Calculated properties

iridium (Ir) (No. 225), ledge along [001] on the (110)-oriented surface, vicinal model: unreconstructed (430), single-height steps, terrace width = 9.5 Å by RPBE on rescaled PBEsol geometries (remark: rough, as it depends on the slab's thickness; such dipoles came out smaller than the few measured ones) => dipole moment per step-edge period μ_step (positive for a work function decrease) 0.011 D